| crystal | space group | functional | total magnetic moment per atom [μB per atom] |
|---|---|---|---|
| TiWO5 (titanium tungsten oxide) | No. 85 | r2SCAN | 0.0 |